Simulation summary

Au2InLu2 (P4/mbm)
functional: r2SCAN meta-GGA
remark: not checked against measurements; the lattice has imaginary phonons at 295 K in one or more functionals
In s-orbital share of the PDOS at EF: 1 %
In p contribution to the projected density of states at the Fermi level: 16 %